## 2H-aluminium nitride, defect pair of substitutional magnesium on the aluminum site and substitutional magnesium on the aluminum site, charge -1, spin 1/2, about Cs symmetry, nucleus: N with 3 Al at 1.84 to 1.87 Å and 1 Mg at 2.01 Å, 3.23 Å from the atom with the most spin, mean of 2 alike
PBEsol on HSE06 geometries results
isotropic hyperfine parameter A_iso of ¹⁴N: 1.48 MHz
¹⁴N dipolar HFCC A_dip (A∥ = A_iso + 2A_dip): 2.85 MHz
e²Qq/h (¹⁴N): -0.38 MHz
site spin magnetisation (Voronoi-cell integration): 0.057 electrons